Computed values

RPBE predicts that a (110)-oriented FeCu surface (space group P4/mmm) (8.7 Å thick) has a density of states within about 0.2 eV of the Fermi level of 0.850 states/eV per atom, a spin polarisation near the Fermi level of -60.37 % and a largest spin moment on one atom of 2.842 μB.

PET-OMAD-S (machine-learned potential) gives a substitutional boron impurity at the carbon site (B_C) (next to 6 Ti) in TiVRuC (space group P-3m1) (sublattice concentration 1/8) a substitution energy of 1.60 eV.